DFT results

According to rev-vdW-DF2, the band of the bend of OH bonded to C and Hf (the lower in wavenumber of 2 such; one mode per cell) at the reacting site after the step O-HfCl3* + glycol → O-HfCl2(OCH2CH2OH)* + HCl (earlier: HfCl4 binds at O-H and loses Cl as HCl) on hydroxylated (101) face of α-cristobalite SiO2 with 4.9 OH nm⁻² present as single silanols (A_cell = 1.6 nm²) (remark: not checked against measurements; the product may have lower forms; less sure, as it couples to atoms that were held) has an infrared intensity per cell for polarization perpendicular to the surface of 0.4 km/mol. At the rev-vdW-DF2 level, the band of the rock of SiH2 bonded to Ge and Si (mixed with the rock of SiH3 bonded to Si; one mode per cell) at the reacting site after the step Si2H6(g) → Si2H5* + H* (at two bonded surface atoms (bare Si and bare Ge)) on otherwise hydrogen-terminated Si(110) surface (A_cell = 1.3 nm²) (remark: not checked against measurements; the product may have lower forms; less sure, as it couples to atoms that were held) shows an infrared intensity per cell for polarization perpendicular to the surface of 0.5 km/mol.